DFT results

Within r2SCAN+rVV10, the reaction CoCp(CO)2 → Co(C5H5)(CO)* + CO (CoCp(CO)2 = dicarbonyl(cyclopentadienyl)cobalt) on amorphous SiO2 with 4.1 OH per nm² (1.45 nm² cell) (remark: one patch of a glass that a learned potential made; the slab has a lower form) is found to have a r(Co–O) for the bond formed, product structure of 1.99 angstrom.
the isolated neutral Ag–I diatomic system (lowest state found, E(AB) − E(A) − E(B)) was studied in scalar-relativistic Hartree-Fock (remark: not checked against measurements), where its interaction energy ΔE_int at 1.4 Å equals 49.07 eV, its interaction energy ΔE_int at 1.5 Å equals 31.91 eV, its interaction energy ΔE_int at 1.6 Å equals 20.63 eV, its interaction energy ΔE_int at 1.8 Å equals 8.047 eV, its interaction energy ΔE_int at 2 Å equals 2.268 eV and its interaction energy ΔE_int at 2.2 Å equals -0.361 eV.
Within ωB97M-V//ωB97X-D3(BJ), gaseous SiMe2(OtBu) (name: (tert-butoxo)dimethylsilicon) is found to have a r_rms of the extra electron's orbital in the relaxed anion of 2.0 angstrom.
Ta substituting for Hf (TaHf) in baddeleyite-type HfO2 (q = +1, without phonon-carrier scattering, orientational average) was studied in PBEsol (partly with r2SCAN force constants) + T-matrix and Boltzmann transport (remark: the same calculation in r2SCAN missed its lab check on dopants that give free carriers; the defect's scattering is probably a little low; the change in the bonds probably reaches beyond the atoms calculated; the host's anharmonic force constants fit less well than usual), where its critical defect density nc for a 10% loss of lattice thermal conductivity (LTC) at 300 K equals 6.1e+20 per cm³.